crystal & theory & remark & result \\
\hline
a single Rh adatom on Rh(111) & transition-state theory on r²SCAN+rVV10 with PBEsol's prefactor & this method missed its lab check on barriers; functionals disagree on its spin; the slab's magnetism may be an artefact & rate per path of hopping in the easiest direction (25 °C) 1.1e+10 s⁻¹; rate per path of hopping in the easiest direction (100 °C) 3.3e+10 s⁻¹ \\
single Mo adatom on Ru(0001) with Mn in a quarter of its top layer & transition-state theory on RPBE with PBEsol's prefactor & not checked against measurements; the added element's arrangement is assumed & rate per path of hopping in the easiest direction (25 °C) 0.00028 s⁻¹; rate per path of hopping in the easiest direction (100 °C) 0.49 s⁻¹; rate per path of hopping in the easiest direction (250 °C) 2400 s⁻¹; rate per path of hopping in the easiest direction (400 °C) 270000 s⁻¹ \\
a single Ru adatom on one layer of pseudomorphic Pd on W(110) & transition-state theory on r²SCAN+rVV10 & not checked against measurements; the added element's arrangement is assumed & rate per path of hopping in the easiest direction (25 °C) 390000 s⁻¹; rate per path of hopping in the easiest direction (100 °C) 9e+06 s⁻¹; rate per path of hopping in the easiest direction (250 °C) 3.2e+08 s⁻¹; rate per path of hopping in the easiest direction (400 °C) 2.3e+09 s⁻¹ \\
single Ru adatom on 1 ML pseudomorphic Nb/Mo(110) & transition-state theory on PBEsol with r²SCAN+rVV10's prefactor & not checked against measurements; the added element's arrangement is assumed & rate per path of hopping in the easiest direction (25 °C) 120 s⁻¹; rate per path of hopping in the easiest direction (100 °C) 14000 s⁻¹; rate per path of hopping in the easiest direction (250 °C) 2.9e+06 s⁻¹; rate per path of hopping in the easiest direction (400 °C) 5.8e+07 s⁻¹ \\
Mo_1 on Ir(111) & transition-state theory on r²SCAN+rVV10 & this method missed its lab check on barriers & rate per path of hopping in the easiest direction (25 °C) 710 s⁻¹; rate per path of hopping in the easiest direction (100 °C) 63000 s⁻¹; rate per path of hopping in the easiest direction (250 °C) 1.1e+07 s⁻¹; rate per path of hopping in the easiest direction (400 °C) 1.8e+08 s⁻¹ \\
O_1 on Ag(111) & transition-state theory on PBEsol with r²SCAN+rVV10's prefactor & the same calculation in r2SCAN+rVV10 missed its lab check on barriers & rate per path of hopping in the easiest direction (25 °C) 1.1e+07 s⁻¹; rate per path of hopping in the easiest direction (100 °C) 1.6e+08 s⁻¹; rate per path of hopping in the easiest direction (250 °C) 3.6e+09 s⁻¹; rate per path of hopping in the easiest direction (400 °C) 2e+10 s⁻¹ \\
S_1 on Ni(111) & transition-state theory on RPBE & the same calculation in r2SCAN+rVV10 missed its lab check on barriers & rate per path of hopping in the easiest direction (25 °C) 1.7e+08 s⁻¹; rate per path of hopping in the easiest direction (100 °C) 1.3e+09 s⁻¹; rate per path of hopping in the easiest direction (250 °C) 1.4e+10 s⁻¹; rate per path of hopping in the easiest direction (400 °C) 5.3e+10 s⁻¹ \\
lone lead adatom on monolayer MoS₂ & transition-state theory on rev-vdW-DF2 & the same calculation in r2SCAN+rVV10 missed its lab check on barriers; the prefactor is assumed, and may be tenfold off; only a scale, as the barrier is under 3 kT & rate per path of hopping in the easiest direction (250 °C) 6.5e+11 s⁻¹; rate per path of hopping in the easiest direction (400 °C) 1.6e+12 s⁻¹ \\
single W adatom on Ta(110) with Sn in a quarter of its top layer & transition-state theory on PBEsol with r²SCAN+rVV10's prefactor & not checked against measurements; the added element's arrangement is assumed & rate per path of hopping in the easiest direction (25 °C) 4.9e-20 s⁻¹; rate per path of hopping in the easiest direction (100 °C) 1.3e-13 s⁻¹; rate per path of hopping in the easiest direction (250 °C) 2.8e-06 s⁻¹; rate per path of hopping in the easiest direction (400 °C) 0.032 s⁻¹ \\
single Mo adatom on 1 ML pseudomorphic Zn/Cu(111) & transition-state theory on RPBE with r²SCAN+rVV10's prefactor & not checked against measurements; functionals disagree on its spin; the added element's arrangement is assumed & rate per path of hopping in the easiest direction (25 °C) 21000 s⁻¹; rate per path of hopping in the easiest direction (100 °C) 840000 s⁻¹; rate per path of hopping in the easiest direction (250 °C) 5.7e+07 s⁻¹; rate per path of hopping in the easiest direction (400 °C) 6e+08 s⁻¹ \\
Mo_1 on Pt(100) & transition-state theory on r²SCAN+rVV10 & this method missed its lab check on barriers; the adatom is metastable, as it's lower once it enters or rearranges the surface & rate per path of hopping in the easiest direction (25 °C) 2.5e-18 s⁻¹; rate per path of hopping in the easiest direction (100 °C) 3.1e-12 s⁻¹; rate per path of hopping in the easiest direction (250 °C) 2.7e-05 s⁻¹; rate per path of hopping in the easiest direction (400 °C) 0.19 s⁻¹ \\
isolated Si atom on TiN(111) precovered with 1 ML of NH at the next-layer N positions & transition-state theory on RPBE with r²SCAN+rVV10's prefactor & the same calculation in r2SCAN+rVV10 missed its lab check on barriers; an idealized termination & rate per path of hopping in the easiest direction (25 °C) 2.2 s⁻¹; rate per path of hopping in the easiest direction (100 °C) 740 s⁻¹; rate per path of hopping in the easiest direction (250 °C) 560000 s⁻¹; rate per path of hopping in the easiest direction (400 °C) 2.2e+07 s⁻¹ \\
single Cu adatom on Co(0001) with In in a quarter of its top layer & transition-state theory on r²SCAN+rVV10 with RPBE's prefactor & not checked against measurements; the added element's arrangement is assumed & rate per path of hopping in the easiest direction (25 °C) 2400 s⁻¹; rate per path of hopping in the easiest direction (100 °C) 150000 s⁻¹; rate per path of hopping in the easiest direction (250 °C) 1.8e+07 s⁻¹; rate per path of hopping in the easiest direction (400 °C) 2.4e+08 s⁻¹ \\
Ag_1 on Pd(111) & transition-state theory on r²SCAN+rVV10 with PBEsol's prefactor & this method missed its lab check on barriers; the slab's magnetism may be an artefact & rate per path of hopping in the easiest direction (25 °C) 4.9e+10 s⁻¹ \\